Q: What does r2SCAN meta-GGA give for an O vacancy with one extra N atom near the interface between (001)-oriented bixbyite In2O3 and an amorphous Al2O3 overlayer (in bixbyite In2O3, 2.4 Å from interface 1) (remark: one site in one model; the same calculation in HSE06 missed its lab check)?
A: The transition level above valence band of bixbyite In2O3 (+3/0) is 0.73 eV and the transition level above valence band of bixbyite In2O3 (0/-1) is 1.16 eV.